DFT results

1. K₃YSb₂O₆ (space group P-3m1): r²SCAN field gradient Vzz (Y) -1.91 ×10²¹ V/m², field gradient's asymmetry (Y) 0.00, field gradient Vzz (Sb) -31.7 ×10²¹ V/m², field gradient's asymmetry (Sb) 0.00, quadrupole coupling size (Sb) 417 MHz, highest NQR line (Sb) 125 MHz
2. YMg₁₄Ti (space group Pm): r²SCAN field gradient Vzz (Y) -1.97 ×10²¹ V/m², field gradient's asymmetry (Y) 0.07, field gradient Vzz (Ti) 1.75 ×10²¹ V/m², field gradient's asymmetry (Ti) 0.92, quadrupole coupling size (Ti) 10.5 MHz, highest NQR line (Ti) 2.04 MHz